Calculated properties

Task: estimate the PBE+U result for C2 Li1 Mn1 O6 (space group R-3, no. 148).
Answer: cell parameter a 4.723 Å and c-axis lattice parameter 15.45 Å

Q: What does DFT (r2SCAN) give for K1 La1 O6 Sn2 (space group P4/mmm, no. 123) (+2% biaxial strain in the (001) plane)?
A: The cell parameter a is 4.136 Å, the c-axis lattice parameter is 8.074 Å, the ρ is 6.149 g/cm³, the mean nearest-neighbor separation is 2.202 Å, the shortest bond length from O to its first coordination sphere is 1.996 Å and the maximum first-shell bond length around oxygen is 2.087 Å.